Simulation summary

Within r²SCAN+rVV10, a top Zn atom (originally bonded to 4 F and 1 O) carrying 1 TMEDA (TMEDA = tetramethylethylenediamine) on fluorinated ZnO(101̄0) in the wurtzite structure, 11.9×10¹⁴ F/cm² (1.34 nm² surface cell) (remark: a state may be metastable; the surface is metastable, as it has a lower form) is found to have a Bader atomic charge of Zn of 1.32 e, a total net charge on the ligands (Bader) of 0.32 e, a distance the Zn atom is displaced outwards of 1.42 Å, a shortest bond distance from the Zn atom to the surface of 1.98 Å and a number of surface bonds retained by the Zn atom of 3. A top Zn atom (originally bonded to 4 Cl) carrying 1 NMe2 (the surface has 1 Cl fewer) on δ-ZnCl₂(100) surface (1.82 nm² surface cell) was studied in r²SCAN+rVV10, where its Bader atomic charge of Zn equals 1.18 e, its total net charge on the ligands (Bader) equals -0.43 e, its distance the Zn atom is displaced outwards equals 0.00 Å, its shortest bond distance from the Zn atom to the surface equals 2.28 Å and its number of surface bonds retained by the Zn atom equals 3.